{"formula": "SiF6²⁻ (aq)", "case": "octahedral structure, 2S + 1 = 1", "xc": "B3LYP-D4/C-PCM with no outer waters", "ZPE correction [kJ mol⁻¹]": 40.5, "harmonic frequency ω of the symmetric stretching vibration of the bonds around Si [1/cm]": 615, "silicon coordination number (CN)": 6}
{"formula": "neutral Si–O bond hydrolysis in Si(OH)2F–OSiH3 (SiO2 cluster model) in water", "case": "3 additional explicit water molecules, pure water, associative mechanism", "xc": "LC-ωPBE-D3(BJ)/SMD//B3LYP-D4", "remark": "this method missed its lab check", "G_rel of the reactant complex (RC) at 25 °C, with the infinitely separated reactants set to zero [kJ mol⁻¹]": 9.2, "Gibbs free energy change at 25 °C from the separated reactants to transition state 1 (Si-O bond-forming step) [kJ mol⁻¹]": 39.2, "free-energy difference at 25 °C (first intermediate, an adduct, minus separated reactants) [kJ mol⁻¹]": 25.8, "second-intermediate free energy referenced to the free reactants (adduct, 25 °C) [kJ mol⁻¹]": 45.8, "G(TS3, H transfer) − G(isolated reactants) at 25 °C [kJ mol⁻¹]": 45.9, "ΔG(INT3, adduct) vs. separated reactants at 25 °C [kJ mol⁻¹]": 48.5}
{"formula": "GaN", "case": "Mn_Ga center, charge -1, spin 5/2, about C3v symmetry, nucleus: Ga with 4 N at 1.91 to 1.96 Å, 3.18 Å from the atom with the most spin, mean of 3 alike", "xc": "PBEsol on HSE06 geometries", "remark": "the isotropic part lacks core polarization", "isotropic hf interaction constant a of ⁶⁹Ga [MHz]": 11.5, "⁶⁹Ga anisotropic hyperfine parameter b (A∥ = a + 2b) [MHz]": 0.63}
{"formula": "CH3CH(CH3)CH3_ads on ruthenium (10-15)", "xc": "r²SCAN+rVV10//rev-vdW-DF2", "remark": "the same calculation in rev-vdW-DF2 missed its lab check on binding energies", "ΔG of adsorption at 200 °C and a pressure of 10 Pa, harmonic adsorbate model [eV]": 0.14, "ΔG of adsorption at 300 °C and a pressure of 10 Pa, harmonic adsorbate model [eV]": 0.38, "ΔG of adsorption at 400 °C and a pressure of 10 Pa, harmonic adsorbate model [eV]": 0.61}
{"formula": "hydroxyl-covered monoclinic HfO2(-111) with OH densities of 2.3 nm⁻² (terminal) and 2.3 nm⁻² (bridging)", "case": "Cl atom (in Cl4Ta; bonded to Ta; one of 2 alike) of the adsorbed product of the step O-H* + TaCl5 → O-TaCl4* + HCl, coverage = 0.76/nm2", "xc": "PBEsol ΔSCF on r²SCAN+rVV10 geometries", "remark": "not checked against measurements; the product may have lower forms", "Cl 2p3/2 binding energy minus the mean 2p3/2 binding energy of the inequivalent Cl atoms bonded to Ta in gaseous TaCl5 [eV]": -2.31}
{"formula": "interstitial In in amorphous SiO2", "case": "q = +2, average of the lowest-energy sites of the cells", "xc": "DFT (r2SCAN)", "remark": "a learned potential made the glass", "q_Bader(In) [e]": 1.50, "total magnetic moment [Bohr magnetons]": 1}
{"formula": "ZrN", "sg": "No. 225", "case": "vacancy-mediated Ag diffusion, on the N sublattice, in a pair with one N vacancy", "xc": "PBEsol on r²SCAN geometries", "remark": "not checked against measurements; activation energies built on it missed their lab check", "migration energy for three-dimensional diffusion [eV]": 3.30, "highest saddle-point energy for solute jumps, relative to the most stable solute–vacancy pair [eV]": 2.58}
{"formula": "free-standing (101) slab of tetragonal (P42/nmc) Hf0.5Zr0.5O2 with 3 cation layers", "case": "pristine surface, alternating planes of hafnium and zirconium, indexed using lattice parameters 3.6, 3.6 and 5.2 Å", "xc": "one-shot HSE06 on r²SCAN+rVV10 orbitals and geometries", "remark": "not checked against measurements; it may have no barrier to the lower form; only metastable; the k-mesh can miss a band edge", "E_vac − E_CBM(bulk) at the surface with the higher vacuum level [eV]": 2.35, "electron affinity χ of the lower-E_vac face, referenced to the bulk conduction band minimum [eV]": 2.31}
{"formula": "non-crystalline In-Zn oxide of metal composition In:Zn = 1:1", "case": "O atom (bonded to 3 In and 1 Zn at 2.05 to 2.42 Å), no defects, quench #3", "xc": "r²SCAN with semicore states", "remark": "such values missed their lab check; a learned potential made the glass", "electric quadrupole coupling constant C_Q of the O-17 nucleus [MHz]": 3.96}
{"formula": "rutile phase of TiO2", "case": "pseudomorphic (100) layer, equibiaxial strain 0%, crystal symmetry P42/mnm", "xc": "r²SCAN+rVV10", "remark": "not checked against measurements", "calculated bandgap [eV]": 2.21}
{"formula": "non-crystalline InGaZnO4 formed by cooling at 3 kelvin per picosecond", "case": "metal with a share of the trapped electrons at an O vacancy (charge 0)", "xc": "HSE06 ΔSCF on r²SCAN geometries", "remark": "not checked against measurements; a learned potential made the glass; some sites may ionize in a larger cell; some sites include a lasting rearrangement of the glass", "mean Zn 2p core-level binding-energy shift over 11 Zn sites (relative to the Zn mean in the defect-free film) [eV]": -0.11, "Zn 2p XPS binding-energy shift from the element's average in the defect-free film (lowest of 11 sites occupied by Zn) [eV]": -0.51, "highest Zn 2p core-level shift among 11 Zn sites, relative to the mean Zn 2p binding energy of the defect-free film [eV]": 0.22, "1σ spread of the Zn 2p core-level binding-energy shift over 11 sites where that atom is Zn [eV]": 0.27}
{"formula": "antipolar orthorhombic (Pbca) ZrO2 doped with 12.5 cat.% Bi, charge-compensated by oxygen vacancies on 3.12% of the O sites", "case": "zero pressure, one Zr28Bi4O62 SQS", "xc": "DFT (r2SCAN)", "remark": "not checked against measurements", "smallest pseudocubic lattice constant [Å]": 5.099, "bpc (apc ≤ bpc ≤ cpc) [Å]": 5.171, "long-axis lattice parameter of the pseudocubic cell [Å]": 5.309}
{"formula": "Al3Sc", "sg": "Pm-3m", "case": "free-standing 3.07 nm thick (111) film, 13 atomic layers, with 3.5 H atoms/nm² adsorbed in an ordered layer on the top face, 300 K, current along [1-21]", "xc": "RPBE on rescaled r²SCAN geometries", "remark": "not checked against measurements", "width-normalised Sharvin conductance GSh/W [G₀/nm]": 14.1, "conductance per unit cross-section in the ballistic limit [×10¹⁵ S/m²]": 0.351, "bulk-normalized ballistic conductance per area": 0.631, "CRTA conductivity divided by the bulk value at identical τ": 0.450, "fraction of the adsorbate-free film's ballistic conductance along the same lattice direction": 0.961}
{"formula": "bare Mo(110)", "case": "inhibitor layer of butanoic acid (bound by nPrCOOH → C4H7O* + O* + ½ H2), 1.54 nm² cell, 0.7 molecules per nm²", "xc": "r²SCAN+rVV10", "remark": "the first product reacted further", "workfunction [eV]": 4.41}
{"formula": "(2×2)-O_fcc/Ir(111) at θ_O = 0.25", "case": "C atom (in C3H5O; bonded to O and C, and to O of the surface) of reacted EtCOOH (split into C3H5O (on Ir and O) and OH (on Ir)), coverage = 0.98/nm2", "xc": "r²SCAN on r²SCAN+rVV10 geometries", "remark": "other products may be lower", "C Bader charge (ground state) [e]": 1.60, "Bader charge on C in the core-hole state, including the charge of the hole [e]": 0.42, "ΔN_Bader of the adsorbate (core-hole state minus ground state, overestimates charge transfer)": 1.30}
{"formula": "wz-Al0.67Sc0.33N:Ca,Ti with 4.17% Ca and 4.17% Ti as percentages of all cation sites", "case": "zero pressure, one Al28Sc16Ti2Ca2N48 SQS", "xc": "r²SCAN+rVV10", "remark": "not checked against measurements", "lattice constant a [Å]": 3.303, "cell length c [Å]": 5.005}